Computed values

Formula & Space group & Case & Theory & Remark & Result \\
\hline
ordered Mg$_{0.5}$Cd$_{0.5}$ZnSiO$_4$ & No. 5 & -1% equibiaxial strain in (010) & SCAN & doubtful & hole conductivity effective mass (directional harmonic mean) 3.741 m_0 \\
YInGa6N8 & C2/m & - & SevenNet-0 (machine-learned potential) & - & atomic volume 11.1 Å³/atom \\
HfSnS$_4$ (hafnium tin sulfide) & No. 164 & P = 0.5 GPa & GW (G₀W₀@LDA) & - & calculated minimum vertical band gap 2.505 eV \\
ordered HfGe$_{0.5}$Si$_{0.5}$O$_4$ & No. 82 & - & PBE0@PBE & - & calculated electronic band gap 7.32 eV \\